Compound, Symmetry, System, Theory, Remark, Result
4H-carborundum, -, "C self-interstitial next to vanadium at the Si position, 4H polytype, +1 charge state, spin-1, cubic (k) Si site, roughly C3v symmetry", DD-PBE0 on HSE06 geometries, the ground state is unsure, net spin magnetization summed over all C sites 0.90 electrons; net spin magnetization summed over all Si sites 0.21 electrons; net spin magnetization summed over all V sites 0.90 electrons
cubic C (carbon), "Fd3̄m, No. 227", "S-N pair (S_C–N_C), spin-1/2 defect with charge +2 in a roughly C_3v configuration", HSE06, -, net spin magnetization summed over all C sites 0.19 electrons; net spin magnetization summed over all N sites 0.45 electrons; net spin magnetization summed over all S sites 0.35 electrons
m-hafnium(IV) oxide, -, "Zr-C pair (Zr_Hf–C_O), net charge +3, electron spin 1/2, host O site with 3 bonds to Hf averaging 2.08 Å, symmetry close to C1", r²SCAN on HSE06 geometries, -, net spin magnetization summed over all C sites 0.54 electrons; net spin magnetization summed over all Hf sites 0.16 electrons; net spin magnetization summed over all O sites 0.29 electrons; net spin magnetization summed over all Zr sites 0.01 electrons